Calculated properties

With DFT-r2SCAN, we obtain for a (0001)-oriented surface of Gd3Ni7B2 (space group P6_3/mmc) a surface energy of 1.48 J/m².